Compound  Case  Functional  Remark  Result
gaseous AlH(SMe)  name: hydrido(methanethiolato)aluminium  CCSD(T)//ωB97X-D3(BJ)  not checked against measurements  vertical IE 7.67 eV; adiabatic IE 6.91 eV; vertical electron affinity (VEA) 1.16 eV; adiabatic electron affinity Eea 1.56 eV; vertical detachment energy (VDE) of the anion 1.86 eV
gas-phase dissociation AlMe2(OtBu) → AlMe2 + OtBu  -  ωB97M-V//ωB97X-D3(BJ)  not checked against measurements  BDE at 0 K 5.15 eV
a-SiO2 slab with 4.1 surface OH per nm²  reaction O-[C5H15N2Si]* + MoO2Cl2 → O-MoOCl2(O[C5H15N2Si])* at a full inhibitor layer of tris(dimethylamino)(methyl)silane (bound by SiMe(NMe2)3 + H* → SiC5H15N2* + C2H7N; 1.4 per nm²), simulation cell cross-section 1.45 nm²  rev-vdW-DF2//r2SCAN+rVV10  not checked against measurements; a higher saddle may lie on the way; an unconfirmed saddle; one patch of a glass that a learned potential made; other bonds change too; the slab has a lower form  transition-state energy relative to the separated reactants 0.11 eV; activation energy from the adsorbed state 0.60 eV
gas-phase reaction Ta(NtBu)(NEtMe)3 + H2 → Ta(NtBu)H(NEtMe)2 + HNEtMe  -  r2SCAN-D4//PBE0-D3(BJ)  not checked against measurements  single-step enthalpy of the transition state relative to separated reactants at 298 K 93.6 kJ/mol
wurtzite-type Al0.75Sc0.25N with magnesium substituted on 8.33% and silicon on 8.33% of the cation sites  unstressed, disorder represented by a single Al28Sc12Si4Mg4N48 quasirandom cell  LDA  the same calculation in HSE06 missed its lab check  computed Eg (counting any defect levels) 2.64 eV
bare Ru(0001)  inhibitor layer of butyltrihydroxysilane (bound by Si(nBu)(OH)3 → SiC4H11O3* + ½ H2), 1.57 nm² cell  r2SCAN+rVV10  this method missed its lab check on layers' densities and losses  ΔE_rxn per added molecule, 3.8 → 4.4 nm⁻² -2.68 eV; ΔE_rxn per added molecule, 4.4 → 5.1 nm⁻² -1.19 eV; ΔE_rxn per added molecule, 5.1 → 5.7 nm⁻² -0.55 eV
amorphous HfO2 with 6.7 OH per nm²  surface Hf atom (bonded to 5 O, and to O and Cl of the adsorbate; 3.0 Å below the adsorbate-free surface's top heavy atom) beside reacted SOCl2 (split into ClO2S (with O from the slab, on Hf) and Cl (on Hf)), coverage 0.84 per nm²  r2SCAN on r2SCAN+rVV10 geometries  one small patch, and a learned potential made the glass; other products may be lower  ground-state q_Bader(Hf) 2.66 e; Bader charge on Hf in the core-hole state, including the charge of the hole 2.78 e
one added water molecule (whole or as two hydroxyls) in amorphous In-Zn oxide (In:Zn = 5:1)  at a site beside a void where it rests at charge 0 as two hydroxyls, with O bonded to In at 2.12 Å, In at 2.12 Å, In at 2.19 Å, and O bonded to Zn at 2.13 Å, Zn at 2.15 Å, In at 2.16 Å, Fermi level at the conduction band minimum, against water vapour  HSE06  a learned potential made the glass; not checked against measurements, and a related check on crystals missed; without dispersion; one site in one model  formation energy of the defect in the 0 charge state -1.54 eV
the reaction AlH2Cl* → AlHCl* + H* on Mo(110)  -  harmonic transition-state theory on optB88-vdW//rev-vdW-DF2  the same calculation in rev-vdW-DF2 missed its lab check on barriers  base-10 logarithm of the forward reaction rate constant in s⁻¹ at 200 °C 12.5; base-10 logarithm of the forward reaction rate constant in s⁻¹ at 300 °C 12.6; base-10 logarithm of the forward reaction rate constant in s⁻¹ at 400 °C 12.6; common logarithm of the rate constant of the back reaction in s⁻¹ per site, at 300 °C and unit coverages 10.2; log10 of the probability of reaction per surface impingement from the gas at 300 °C 0.0
O-covered Ir(111) (0.25 ML, fcc sites, 2×2)  C atom (in C6H5CoO; bonded to O and Co, and to 3 Ir of the surface) of reacted CoCp(CO)2 (split into C6H5CoO (on Ir) and CO (on Ir)), adsorbed at a surface density of 0.98 × 10¹⁴ per cm²  RPBE ΔSCF on r2SCAN+rVV10 geometries  its lab check passed, but had no case like this; other products may be lower  C 1s core-electron binding energy (CEBE) from EF on a scale anchored to one measured line 285.59 eV
reaction SiCl* → Cl* + Si* on Sc/Si-terminated ScSi(010) (axes c < a < b)  -  RPBE//rev-vdW-DF2  not checked against measurements; a bond is so stretched that an adsorbate may be little more than its pieces; the program warned about an electronic state  reaction energy with each species adsorbed separately -1.32 eV
Hf0.5Zr0.5O2 in the antipolar Pbca phase with Ca substituting on 3.12% of cation sites and O-site vacancies on 1.56% (compensating) plus 1.56% (uncompensated) of O sites  unstressed, disorder represented by a single Zr16Hf15CaO62 quasirandom cell  LDA  not checked against measurements  shortest axis of the pseudocubic unit cell 4.975 Å; intermediate pseudocubic lattice constant 5.038 Å; longest pseudocubic lattice constant 5.194 Å